the post-reactive complex in the gas-phase reaction of AlCl₂F with HF to give AlClF₂ and HCl (total electron spin 0) was studied in ωB97M-V//ωB97X-D3(BJ) (remark: not checked against measurements), where its enthalpy at 298 K relative to the separated reactants equals -69.3 kJ/mol.
Within ωB97M-V//ωB97X-D3(BJ), the reactant complex of the gas-phase abstraction Rh(EtCp)(chd) + Br → Rh(cyclo[C(CH2CH2)CHCHCHCH])(chd) + HBr (doublet; chd: 1,3-cyclohexadiene) (remark: not checked against measurements) is found to have an enthalpy at 298 K relative to the separated reactants of -98.0 kJ/mol.
the reactant complex of the gas-phase abstraction Ir(Me-amd)(CO)2 + Cl → Ir(CH3NC(CH3)NCH2)(CO)2 + HCl (doublet; Me-amd: N,N'-dimethylacetamidinate) was studied in ωB97M-V//ωB97X-D3(BJ) (remark: not checked against measurements), where its enthalpy at 298 K relative to the separated reactants equals -187.8 kJ/mol.
the reactant complex of the gas-phase ligand exchange Ni(tmeda)Cl2 + SiH3N(CH3)2 → Ni(N(CH3)2)(tmeda)Cl + SiH3Cl (triplet; tmeda: tetramethylethylenediamine) was studied in PBE0-D3(BJ)//ωB97X-D3(BJ) (remark: not checked against measurements), where its enthalpy at 298 K relative to the separated reactants equals -37.2 kJ/mol.
Within PBE0-D3(BJ)//ωB97X-D3(BJ), the reactant complex of the gas-phase ligand exchange Sb(N(CH3)2)3 + AlH3 → SbH(N(CH3)2)2 + AlH2(N(CH3)2) (singlet) (remark: not checked against measurements) is found to have an enthalpy at 298 K relative to the separated reactants of -138.6 kJ/mol.
the product complex of the gas-phase abstraction Co(tmeda)Cl2 + NH2 → Co(CH3N(CH2)CH2CH2N(CH3)CH3)Cl2 + NH3 (triplet; tmeda: tetramethylethylenediamine) was studied in r2SCAN-D4//ωB97X-D3(BJ) (remark: not checked against measurements; spin-contaminated), where its enthalpy at 298 K relative to the separated reactants equals -158.1 kJ/mol.
Within r2SCAN-D4//ωB97X-D3(BJ), the gas-phase adduct of MoCl₄ with SiHCl₃ preceding oxidative addition to form MoH(SiCl₃)Cl₄ (in the S = 1 spin state) (remark: not checked against measurements) is found to have an enthalpy at 298 K relative to the separated reactants of -7.3 kJ/mol.
Within r2SCAN-D4//ωB97X-D3(BJ), the reactant complex of the gas-phase abstraction Al(CH3CH(CH3)O)(CH3)2 + Br → Al(CH3CH(CH3)O)(CH2)(CH3) + HBr (2S+1 = 2) (remark: not checked against measurements) is found to have an enthalpy at 298 K relative to the separated reactants of -153.1 kJ/mol.
Within PW6B95-D3(BJ)//ωB97X-D3(BJ), the reactant complex of the gas-phase abstraction Cu(iPr-amd) + NH2 → Cu(CH3CH(CH3)NC(CH3)NC(CH3)CH3) + NH3 (doublet; iPr-amd: N,N'-diisopropylacetamidinate) (remark: not checked against measurements) is found to have an enthalpy at 298 K relative to the separated reactants of -202.6 kJ/mol.
Within PW6B95-D3(BJ)//ωB97X-D3(BJ), the reactant-side complex (gas-phase protolysis, Sc(OH)₂Br + H₂O → Sc(OH)₃ + HBr) (total electron spin 0) (remark: not checked against measurements) is found to have an enthalpy at 298 K relative to the separated reactants of -96.3 kJ/mol.
the product complex of the gas-phase protolysis Ru(dmpd)2 + N2H4 → Ru(NH2NH)(dmpd) + Hdmpd (singlet; Hdmpd: 2,4-dimethyl-1,3-pentadiene, dmpd: 2,4-dimethylpentadienyl) was studied in ωB97M-V//ωB97X-D3(BJ) (remark: not checked against measurements), where its enthalpy at 298 K relative to the separated reactants equals 62.2 kJ/mol.
Within PBE0-D3(BJ)//ωB97X-D3(BJ), a protonolysis intermediate (W(NH₂)₃Cl₂ + NH₃ → W(NH₂)₄Cl + HCl, gas phase) (doublet, whose only reacting bonds are the old H-N and the new W-N, off the path) (remark: not checked against measurements; strong spin-orbit coupling is left out) is found to have an enthalpy at 298 K relative to the separated reactants of -2.2 kJ/mol.
Within PW6B95-D3(BJ)//ωB97X-D3(BJ), the reactant complex of the gas-phase protolysis Nb((CH3)3CN)(N(CH3)2)3 + CH3CH(CH3)OH → Nb(CH3CH(CH3)O)((CH3)3CN)(N(CH3)2)2 + HN(CH3)2 (total electron spin 0) (remark: not checked against measurements) is found to have an enthalpy at 298 K relative to the separated reactants of -35.0 kJ/mol.
Within PW6B95-D3(BJ)//ωB97X-D3(BJ), the reactant complex of the gas-phase abstraction ScCp2Cl + H → ScCp2 + HCl (2S+1 = 2) (remark: not checked against measurements) is found to have an enthalpy at 298 K relative to the separated reactants of -22.2 kJ/mol.
Within r2SCAN-D4//ωB97X-D3(BJ), the reactant complex of the gas-phase abstraction Pt(CH3)2(cod) + O → Pt(CH2)(CH3)(cod) + OH (triplet; cod: 1,5-cyclooctadiene) (remark: not checked against measurements) is found to have an enthalpy at 298 K relative to the separated reactants of -108.5 kJ/mol.
Within r2SCAN-D4//ωB97X-D3(BJ), the reactant complex of the gas-phase abstraction Pt(MeCp)(CH3)3 + Br → Pt(cyclo[C(CH2)CHCHCHCH])(CH3)3 + HBr (2S+1 = 2) (remark: not checked against measurements) is found to have an enthalpy at 298 K relative to the separated reactants of -101.4 kJ/mol.
Within r2SCAN-D4//ωB97X-D3(BJ), the product complex in the CrO₂Cl + SiH₃Cl abstraction channel of the gas-phase CrO₂Cl₂ + SiH₃ reaction (2S+1 = 2) (remark: not checked against measurements) is found to have an enthalpy at 298 K relative to the separated reactants of -185.1 kJ/mol.
Within PW6B95-D3(BJ)//ωB97X-D3(BJ), the reactant adduct in the vapor-phase ligand-exchange step AlH₂Cl + BH₃ → AlH₃ + BH₂Cl (total electron spin 0) (remark: not checked against measurements) is found to have an enthalpy at 298 K relative to the separated reactants of -168.4 kJ/mol.
the reactant complex of the gas-phase ligand exchange TaBr5 + Al(N(CH3)2)3 → Ta(N(CH3)2)Br4 + Al(N(CH3)2)2Br (total electron spin 0) was studied in PW6B95-D3(BJ)//ωB97X-D3(BJ) (remark: not checked against measurements), where its enthalpy at 298 K relative to the separated reactants equals -48.0 kJ/mol.
Within ωB97M-V//ωB97X-D3(BJ), the product adduct in the gas-phase ligand-exchange reaction of WOCl₄ with Ga(CH₃)₃ to give WO(CH₃)Cl₃ and Ga(CH₃)₂Cl (total electron spin 0) (remark: not checked against measurements) is found to have an enthalpy at 298 K relative to the separated reactants of -119.1 kJ/mol.
Within ωB97M-V//ωB97X-D3(BJ), the reactant complex of the gas-phase reaction Zr(N(CH3)2)4 + C6H5OH → Zr(OC6H5)(N(CH3)2)3 + HN(CH3)2 (singlet; second reactant: a molecular model of a phenolic hydroxyl; surface modeled: an oxidised carbon mask, or a resist) (remark: not checked against measurements) is found to have an enthalpy at 298 K relative to the separated reactants of -45.1 kJ/mol.
Within PBE0-D3(BJ)//ωB97X-D3(BJ), the post-reactive complex in the gas-phase reaction of SiH₃N(CH₃)₂ with CH₃C(O)OH to give SiH₃OC(CH₃)(O) and HN(CH₃)₂ (total electron spin 0) (remark: not checked against measurements) is found to have an enthalpy at 298 K relative to the separated reactants of -70.0 kJ/mol.
the reactant complex of the gas-phase insertion MoHCp(CO)3 + SiCl2 → Mo(SiHCl2)Cp(CO)3 (total electron spin 0) was studied in r2SCAN-D4//ωB97X-D3(BJ) (remark: not checked against measurements), where its enthalpy at 298 K relative to the separated reactants equals -47.8 kJ/mol.
Within ωB97M-V//ωB97X-D3(BJ), the gas-phase adduct of Ru(CH₂CHCH₂)₂ with CH₃CH₂I preceding oxidative addition to form Ru(CH₂CHCH₂)₂(C₂H₅)I (total electron spin 0) (remark: not checked against measurements) is found to have an enthalpy at 298 K relative to the separated reactants of -75.7 kJ/mol.